Simulation summary

formula & space group & theory & result \\
\hline
cobalt platinum oxide (CoPt3O6) & Cmmm & r2SCAN+U & calculated direct band gap 0.52 eV \\
SrSc2(SeO3)4 & P-1 & r2SCANh & calculated E_gap 5.4 eV \\
lanthanum telluride (La2Te) & Pnma & r2SCAN & K0 37 GPa \\
HfS2Br2 & C2/m & r2SCAN+D4 & lattice thermal conductivity κa at 300 K from r2SCAN BTE calculations 4.03 W m⁻¹ K⁻¹; lattice thermal cond. κ_latt ∥ b (T = 300 K, r2SCAN, Boltzmann eq.) 5.98 W m⁻¹ K⁻¹; κL along c at 300 K (r2SCAN-BTE) 1.12 W m⁻¹ K⁻¹; fractional four-phonon contribution to the inverse lifetime of heat-carrying phonons at 300 K from Boltzmann transport theory at the r2SCAN level 7.6 %; κ-weighted median phonon MFP (r2SCAN, BTE, 300 K) 46.0 nm; isotope-pure κph at T = 300 K, averaged over directions (BTE, r2SCAN) 3.57 W m⁻¹ K⁻¹ \\